We ran r2SCAN+rVV10 on ScBiTe2 (#166) and found that its bulk modulus B_0 is 43 GPa.
When Sn2Sb2Se5 (#62) is calculated with DFT-r2SCAN, the bulk modulus B_0 is 21 GPa.
When Al4RhSr (#51) is calculated with r2SCAN+rVV10, the bulk modulus B_0 is 69 GPa.
When MnCaNaO4 (#62) is calculated with r2SCAN+U, the bulk modulus B_0 is 69 GPa.
We ran r2SCAN+rVV10 on Ta4N5 (#87) and found that its bulk modulus B_0 is 319 GPa.
We ran DFT-r2SCAN on Ca2LaFe2GaO8 (Pm) and found that its bulk modulus B_0 is 152 GPa.
We ran DFT-r2SCAN on Ca3Al2O6 (R3c) and found that its bulk modulus B_0 is 104 GPa.
We ran r2SCAN+rVV10 on MgBe2Se3 (Cc) and found that its bulk modulus B_0 is 69 GPa.
When Hg3SeF4 (#9) is calculated with r2SCAN+rVV10, the bulk modulus B_0 is 37 GPa.
We ran r2SCAN+rVV10 on beta-MoAg2O4 and found that its bulk modulus B_0 is 92 GPa.
We ran r2SCAN+rVV10 on Ga4HgAs4Se (#160) and found that its bulk modulus B_0 is 70 GPa.
When SrV2P2O8F2 (#1) is calculated with r2SCAN+U, the bulk modulus B_0 is 77 GPa.
We ran DFT-r2SCAN on Sc4NbN5 (I4/m) and found that its bulk modulus B_0 is 237 GPa.
When PdSbTe (P213) is calculated with DFT-PBEsol, the bulk modulus B_0 is 95 GPa.
When InMoO4 (Cmmm) is calculated with r2SCAN+U, the bulk modulus B_0 is 209 GPa.
We ran DFT-r2SCAN on AlY3 (#194) and found that its bulk modulus B_0 is 46 GPa.
We ran r2SCAN+U on Ga2MnO4 (#74) and found that its bulk modulus B_0 is 192 GPa.
When Mo2RuSe4 (#2) is calculated with DFT-r2SCAN, the bulk modulus B_0 is 48 GPa.
We ran r2SCAN+rVV10 on NiVAs (#62) and found that its bulk modulus B_0 is 158 GPa.
When BiIn2As (#115) is calculated with r2SCAN+rVV10, the bulk modulus B_0 is 47 GPa.
We ran DFT-r2SCAN on Ti3ON (#44) and found that its bulk modulus B_0 is 205 GPa.
When Zr5HfN6 (#12) is calculated with DFT-r2SCAN, the bulk modulus B_0 is 266 GPa.
When ZrY2O5 (#62) is calculated with DFT-r2SCAN, the bulk modulus B_0 is 187 GPa.
We ran DFT-r2SCAN on Cu3Au-type Zn3Ti and found that its bulk modulus B_0 is 112 GPa.
When Ca4Fe9O17 (P1) is calculated with r2SCAN+U, the bulk modulus B_0 is 145 GPa.
We ran r2SCAN+rVV10 on Sr2SbH (P4/nmm) and found that its bulk modulus B_0 is 39 GPa.
We ran DFT-r2SCAN on Sc2Pt4GaGe (P4/mmm) and found that its bulk modulus B_0 is 168 GPa.
We ran DFT-r2SCAN on IrY3O7 (#63) and found that its bulk modulus B_0 is 177 GPa.
We ran r2SCAN+rVV10 on SiTe (#160) and found that its bulk modulus B_0 is 42 GPa.
We ran r2SCAN+rVV10 on MgGeN2 (#122) and found that its bulk modulus B_0 is 166 GPa.
We ran r2SCAN+U on almandine (Al2Fe3Si3O12) and found that its bulk modulus B_0 is 180 GPa. When Al2Fe3Si3O12 (Ia-3d) is measured, the bulk modulus is 180 GPa (almandine garnet, adiabatic).
When MgHgSi2As4 (I-4) is calculated with DFT-r2SCAN, the bulk modulus B_0 is 67 GPa.